crystal  space group  system  method  remark  result  experiment
Y6IO12  R-3  -  DFT (r2SCAN)  -  net magnetic moment μ 0.00 μB/atom  -
Cd2HgTe3  Cmc21  manganese-on-cadmium substitution, growth conditions giving the lowest defect formation energy  r2SCAN+rVV10 with HSE06 band edges  -  defect formation energy ΔHD,q (q = 0, EF = EV) 0.06 eV  -
CaTi2O4-type Cr2FeO4  -  -  DFT (r2SCAN)  -  AFM ordering temperature (TN) 157 K; T_ord (mean field) 257 K; Curie-Weiss temperature θCW -17 K; spin-wave bandwidth 59 meV; maximum magnon velocity 8.8 km s⁻¹; minimum spin-wave velocity 2.3 km s⁻¹  Cr2FeO4 (spinel, Fd-3m): Curie-Weiss temperature = -400 K
Re2BiO6  C2/c  -  HSE06 + SOC  -  undoped Seebeck coefficient α at 300 K (scattering rate ∝ DOS) 2 μV/K  -
Ni2B on H-terminated diamond(001)  -  -  DFT (r2SCAN)  -  interface energy E_int 2.55 J/m^2  -
C21H18Si  P-1  -  r2SCAN+rVV10  -  mean net atomic charge of C from Bader analysis -0.17 e; mean net atomic charge of H from Bader analysis 0.04 e  -
TiAuSn  P63mc  197Au Mössbauer spectrum  DFT (r2SCAN)  -  ΔEQ(Au) 0.64 mm/s; EFG Vzz (Au) 6.01 ×10²¹ V/m²; asymmetry parameter of the electric field gradient at Au 0.25  -
NaCl2F8  C2/c  -  DFT (r2SCAN)  -  electron DOS effective mass 28 m_e; effective density of states in the conduction band at 300 K 3.7e+21 per cm³; valence-band density-of-states effective mass 32 m_e; Nv at 300 K 4.5e+21 per cm³  -
ordered Ta0.5Nb1.5S3  P6322  -  DFT (r2SCAN)  -  E_hull 41 meV atom⁻¹  -
Hf7P4  C2/m  -  DFT (r2SCAN)  -  C15 -2.6 GPa; C35 -2.7 GPa  -
Bi2O2Se (101) with a CaCN2 (01-12) overlayer  -  -  r2SCAN+rVV10 with HSE06 band edges  this method missed its lab check  barrier height for electrons going from Bi2O2Se to CaCN2 3.43 eV  -
Ta3Bi7O18  P1  interstitial oxygen, growth conditions giving the lowest defect formation energy  r2SCAN with HSE06 band edges  further charges may be stable  defect formation energy ΔHD,q (q = -1, EF = EV) 3.18 eV; defect formation energy ΔHD,q (q = -2, EF = EV) 4.06 eV  -
Fe8Ba6S15  I4/m  -  DFT (r2SCAN)  -  avg. spin mag. moment per Fe (own + induced) 4.02 Bohr magnetons  -
Pa2RbS5  Immm  -  hybrid DFT (HSE06)  -  calculated VBM–CBM gap 0.86 eV  -
Sn2Ga3FeSc3  P-62m  -  DFT (r2SCAN)  The state that began with all its spins parallel has lost its moments, and lies 38 meV per spin above this order in r2SCAN, which is far less than parallel spins do in the model. So its spins don't follow the model, and none of these values can be relied on  mean spins by Hirshfeld partitioning (Fe) 1.41 μB  -
Fm-3m PbSe(110) on Pnma GeSe(001)  -  -  r2SCAN+rVV10 with HSE06 band edges  this method missed its lab check  barrier height for holes going from PbSe to GeSe -0.11 eV; barrier height for electrons going from GeSe to PbSe -1.28 eV  -